Computed values

K2BaUSe4 in P2/m by r2SCAN+rVV10 shifted to the HSE06 gap → refractive index extrapolated to infinite wavelength 2.11, ε_inf 4.47, n at 589 nm 2.22, long-wavelength Δn 0.152, 589 nm birefringence 0.197, direct absorption edge (α = 1 μm⁻¹) 2.66 eV
Cs3O16P3Re4 in #215 by r2SCAN shifted to the HSE06 gap → refractive index extrapolated to infinite wavelength 1.99, ε_inf 3.96, n at 589 nm 2.05, direct absorption edge (α = 1 μm⁻¹) 1.54 eV, calculated absorption onset relative to the band gap 0.10 eV, direct absorption edge (α = 10 μm⁻¹) 3.56 eV
CdF8K6 in #225 by r2SCAN shifted to the HSE06 gap → refractive index extrapolated to infinite wavelength 1.39, ε_inf 1.93, n at 589 nm 1.40, reciprocal dispersive power 88, direct absorption edge (α = 1 μm⁻¹) 7.41 eV, calculated absorption onset relative to the band gap 0.60 eV
CuO5TiZr in #19 by r2SCAN shifted to the HSE06 gap → refractive index extrapolated to infinite wavelength 2.15, ε_inf 4.60, n at 589 nm 2.20, long-wavelength Δn 0.117, 589 nm birefringence 0.138, reciprocal dispersive power 27
AsCdFO2 in #11 by r2SCAN shifted to the HSE06 gap → refractive index extrapolated to infinite wavelength 1.89, ε_inf 3.56, n at 589 nm 1.93, long-wavelength Δn 0.178, 589 nm birefringence 0.196, reciprocal dispersive power 29
C2FeLi6MnO14P2 in #6 by r2SCAN+U shifted to the HSE06 gap → refractive index extrapolated to infinite wavelength 1.64, ε_inf 2.68, n at 589 nm 1.65, long-wavelength Δn 0.083, 589 nm birefringence 0.087, reciprocal dispersive power 60
F6KSiTl in #149 by r2SCAN shifted to the HSE06 gap + SOC → refractive index extrapolated to infinite wavelength 1.47, ε_inf 2.16, n at 589 nm 1.48, long-wavelength Δn 0.008, 589 nm birefringence 0.008, reciprocal dispersive power 49
AuF5Rh in #15 by r2SCAN shifted to the HSE06 gap → refractive index extrapolated to infinite wavelength 2.04, ε_inf 4.15, n at 589 nm 2.52, long-wavelength Δn 0.335, 589 nm birefringence 0.751, direct absorption edge (α = 1 μm⁻¹) 2.19 eV
CdF6Ni2 in #136 by r2SCAN+U shifted to the HSE06 gap → refractive index extrapolated to infinite wavelength 1.55, ε_inf 2.41, n at 589 nm 1.57, long-wavelength Δn 0.027, 589 nm birefringence 0.028, reciprocal dispersive power 62
Li2CoSn3O8 in R-3m by r2SCAN+U shifted to the HSE06 gap → refractive index extrapolated to infinite wavelength 1.86, ε_inf 3.46, n at 589 nm 1.90, long-wavelength Δn 0.022, 589 nm birefringence 0.020, reciprocal dispersive power 34
AgO6UV in #14 by r2SCAN shifted to the HSE06 gap → refractive index extrapolated to infinite wavelength 2.11, ε_inf 4.47, n at 589 nm 2.20, long-wavelength Δn 0.143, 589 nm birefringence 0.153, reciprocal dispersive power 17
F4MgSr in #88 by r2SCAN shifted to the HSE06 gap → refractive index extrapolated to infinite wavelength 1.42, ε_inf 2.00, n at 589 nm 1.42, long-wavelength Δn 0.002, 589 nm birefringence 0.002, reciprocal dispersive power 110
Ba2Co2F11Y in #145 by r2SCAN+U shifted to the HSE06 gap → refractive index extrapolated to infinite wavelength 1.54, ε_inf 2.38, n at 589 nm 1.55, long-wavelength Δn 0.002, 589 nm birefringence 0.002, reciprocal dispersive power 81
Cs2TlSb2Cl9 in P-3m1 by r2SCAN+rVV10 shifted to the HSE06 gap → refractive index extrapolated to infinite wavelength 2.06, ε_inf 4.25, n at 589 nm 2.20, long-wavelength Δn 0.008, 589 nm birefringence 0.017, reciprocal dispersive power 8.4
Sr3NiScO6 in C2/c by r2SCAN+U shifted to the HSE06 gap → refractive index extrapolated to infinite wavelength 2.04, ε_inf 4.16, n at 589 nm 2.15, long-wavelength Δn 0.216, 589 nm birefringence 0.327, direct absorption edge (α = 1 μm⁻¹) 2.38 eV
AgP3S6 in #13 by r2SCAN+rVV10 shifted to the HSE06 gap → refractive index extrapolated to infinite wavelength 2.70, ε_inf 7.29, n at 589 nm 2.98, long-wavelength Δn 0.504, 589 nm birefringence 0.762, direct absorption edge (α = 1 μm⁻¹) 2.76 eV
S4SiTe4V4 in #216 by r2SCAN shifted to the HSE06 gap → refractive index extrapolated to infinite wavelength 3.54, ε_inf 12.5, n at 589 nm 3.88, direct absorption edge (α = 1 μm⁻¹) 0.97 eV, calculated absorption onset relative to the band gap 0.08 eV, direct absorption edge (α = 10 μm⁻¹) 1.11 eV
AgO13Sb5 in #63 by r2SCAN shifted to the HSE06 gap → refractive index extrapolated to infinite wavelength 1.94, ε_inf 3.78, n at 589 nm 2.00, long-wavelength Δn 0.059, 589 nm birefringence 0.067, direct absorption edge (α = 1 μm⁻¹) 2.82 eV
KBa4U3O12 in Im-3m by r2SCAN+U shifted to the HSE06 gap → refractive index extrapolated to infinite wavelength 1.94, ε_inf 3.78, n at 589 nm 1.98, reciprocal dispersive power 38, direct absorption edge (α = 1 μm⁻¹) 4.65 eV, calculated absorption onset relative to the band gap 0.82 eV
Cl5MoTl in #2 by r2SCAN+U+rVV10 shifted to the HSE06 gap → refractive index extrapolated to infinite wavelength 2.21, ε_inf 4.89, n at 589 nm 2.33, long-wavelength Δn 0.207, 589 nm birefringence 0.353, direct absorption edge (α = 1 μm⁻¹) 1.65 eV
O9Ra3Sc2U in #164 by r2SCAN shifted to the HSE06 gap → refractive index extrapolated to infinite wavelength 2.04, ε_inf 4.16, n at 589 nm 2.08, long-wavelength Δn 0.003, 589 nm birefringence 0.003, reciprocal dispersive power 32
CuMg2O8P2 in #2 by r2SCAN shifted to the HSE06 gap → refractive index extrapolated to infinite wavelength 1.65, ε_inf 2.71, n at 589 nm 1.66, long-wavelength Δn 0.101, 589 nm birefringence 0.116, reciprocal dispersive power 49
Cl4CoPd in #15 by r2SCAN+U+rVV10 shifted to the HSE06 gap → refractive index extrapolated to infinite wavelength 2.02, ε_inf 4.08, n at 589 nm 2.09, long-wavelength Δn 0.309, 589 nm birefringence 0.366, reciprocal dispersive power 16
FeNi2O24P6Ti3 in #146 by r2SCAN+U shifted to the HSE06 gap → refractive index extrapolated to infinite wavelength 1.95, ε_inf 3.81, n at 589 nm 1.90, long-wavelength Δn 0.166, 589 nm birefringence 0.054, direct absorption edge (α = 1 μm⁻¹) 0.97 eV